Simulation summary

Task: estimate the HSE06 (on a learned potential's structures, which DFT didn't relax again where its forces were small, with any size correction from that potential's own relaxations, and in HSE06's lattice) result for NaBaTiTaO6 (#216) (ion: Cu, by: interstitial, directions: 1).
Answer: copper interstitial migration energy along the most favorable pathway (HSE06) 2.41 eV

Q: What does HSE06 (on a learned potential's structures, which DFT didn't relax again where its forces were small, with any size correction from that potential's own relaxations, and in HSE06's lattice) give for CaMg5MnO8 (#71) (ion: Cu, by: interstitial, directions: 1) (remark: here with no correction for the supercell's size)?
A: The copper interstitial migration energy along the most favorable pathway (HSE06) is 5.77 eV.

Q: What does a search for hops corrected in HSE06 (with a learned potential, which alone relaxed some or all structures) give for corundum-type Ga2O3 (ion: Cu, by: interstitial, directions: 1)?
A: The copper interstitial migration energy along the most favorable pathway (HSE06) is 1.89 eV.

Q: What does a search for hops corrected in HSE06 (with a learned potential, which alone relaxed some or all structures) give for pyrochlore Y2Ge2O7 (ion: Cu, by: interstitial, directions: 1)?
A: The copper interstitial migration energy along the most favorable pathway (HSE06) is 2.02 eV.